{"compound": "FeIrRhGe", "space_group": "F-43m", "method": "MS-PBEl", "magnetic moment [μB/atom]": 0.88}
{"compound": "YMn2SnSi", "space_group": "Cmcm", "method": "r²SCAN+rVV10", "magnetic moment [μB/atom]": 1.45}
{"compound": "L12 Pt3V", "expt.": "saturation moment per atom 0.0253 μB (Cu3Au type, atomically ordered)", "method": "WC", "remark": "doubtful", "magnetic moment [μB/atom]": 0.32}
{"compound": "tetragonal intermetallic Co4Ni5", "space_group": "I4/mmm, tetragonal", "method": "GGA-PBEsol", "magnetic moment [μB/atom]": 1.06}
{"compound": "tetragonal intermetallic TaCo2Ni", "space_group": "P4/mmm, tetragonal", "method": "r²SCAN-L", "magnetic moment [μB/atom]": 0.21}
{"compound": "L21 Fe2MnGa", "space_group": "Fm-3m", "method": "LDA", "remark": "not the ground state", "magnetic moment [μB/atom]": 0.51}
{"compound": "orthorhombic RuFeO3 (ruthenium iron oxide)", "space_group": "Amm2, orthorhombic", "method": "optB88-vdW", "remark": "not the ground state", "magnetic moment [μB/atom]": 0.61}
{"compound": "tetragonal intermetallic Co2Ni3Ag", "space_group": "P4/mmm, tetragonal", "system": "ε_biax = +1.5% in the (001) plane", "method": "r²SCAN", "magnetic moment [μB/atom]": 0.99}
{"compound": "MnPtO4", "space_group": "P-1", "method": "r²SCAN", "magnetic moment [μB/atom]": 0.00}
{"compound": "B2 cobalt monosilicide", "system": "ε_biax = -0.75% in the (001) plane", "method": "LDA", "magnetic moment [μB/atom]": 0.13}
{"compound": "tetragonal SrVNiAs2 (strontium vanadium nickel arsenide)", "space_group": "I-4m2, tetragonal", "method": "HSE", "magnetic moment [μB/atom]": 0.21}
{"compound": "orthorhombic copper metasilicate", "space_group": "Pmma, orthorhombic", "system": "-1.5% [010] uniaxial strain", "method": "rMS-RPBEl", "remark": "not the ground state", "magnetic moment [μB/atom]": 0.20}
{"compound": "cubic intermetallic Co3NiRu4", "space_group": "Im-3m, cubic", "method": "r²SCAN", "magnetic moment [μB/atom]": 1.42}
{"compound": "cubic BaSrNi2O6 (barium strontium nickel oxide)", "space_group": "Fm-3m, cubic", "method": "rev-vdW-DF2+SOC", "remark": "doubtful", "magnetic moment [μB/atom]": 0.20}
{"compound": "DyIrSi3", "space_group": "I4mm", "system": "+2% uniaxial strain along [100]", "method": "r²SCAN", "remark": "doubtful: the cells may be in different spin or electronic states, so their differences needn't come from the stated change", "magnetic moment [μB/atom]": 0.94}
{"compound": "tetragonal NaMnSb (sodium manganese antimonide)", "space_group": "P4/nmm, tetragonal", "system": "-1.5% strain along [100], no Poisson relaxation", "method": "LDA", "magnetic moment [μB/atom]": 0.00}
{"compound": "Rh3NiGa2", "space_group": "Cmmm", "method": "optPBE-vdW", "magnetic moment [μB/atom]": 0.18}
{"compound": "tetragonal SRO", "space_group": "I4/mcm, tetragonal", "expt.": "SrRuO3 (perovskite): saturation moment per atom 0.32 μB (approximate, ground state)", "method": "WC", "magnetic moment [μB/atom]": 0.31}
{"compound": "monoclinic RbFeTe2 (rubidium iron telluride)", "space_group": "C2/c, monoclinic", "method": "LDA", "magnetic moment [μB/atom]": 0.00}
{"compound": "rhombohedral BiFeTiNaO6", "space_group": "R3, rhombohedral", "method": "r²SCAN", "magnetic moment [μB/atom]": 0.40}
{"compound": "tetragonal intermetallic Fe2PtPd", "space_group": "P4/mmm, tetragonal", "system": "ε_biax = +0.8% in the (001) plane", "method": "LDA", "magnetic moment [μB/atom]": 1.56}
{"compound": "cubic intermetallic Ta3CrRu4", "space_group": "Im-3m, cubic", "method": "WC", "magnetic moment [μB/atom]": 0.49}
{"compound": "Sc3CoNiPt", "space_group": "I4/mmm", "method": "LDA", "magnetic moment [μB/atom]": 0.00}
{"compound": "cubic intermetallic Fe7Pd", "space_group": "Im-3m, cubic", "method": "GGA-PBEsol", "magnetic moment [μB/atom]": 2.31}
{"compound": "L12 GaFe3", "space_group": "Pm-3m, cubic", "system": "sheared by +1.5% between the [001] and [110] axes", "method": "vdW-DF-cx", "magnetic moment [μB/atom]": 1.71}
{"compound": "tetragonal intermetallic Co4Cu5", "space_group": "I4/mmm, tetragonal", "method": "HSE", "magnetic moment [μB/atom]": 0.88}
{"compound": "tetragonal intermetallic AlNiPt2", "space_group": "P4/mmm, tetragonal", "method": "LDA", "magnetic moment [μB/atom]": 0.00}
{"compound": "tetragonal intermetallic RhNi2Co3", "space_group": "P4/mmm, tetragonal", "method": "OFR2", "magnetic moment [μB/atom]": 1.23}
{"compound": "SmSb2O4Br", "space_group": "P4/mmm", "method": "GGA-PBEsol", "magnetic moment [μB/atom]": 0.62}
{"compound": "L10-ordered MnIr", "system": "sheared by +5.4% between the [110] and [001] axes", "method": "r²SCAN", "magnetic moment [μB/atom]": 0.00}
{"compound": "D019 Co3W", "space_group": "P63/mmc, hexagonal", "method": "LDA (VWN)", "magnetic moment [μB/atom]": 0.15}
{"compound": "Ir2NiAu2", "space_group": "R-3m", "method": "optB88-vdW", "magnetic moment [μB/atom]": 0.03}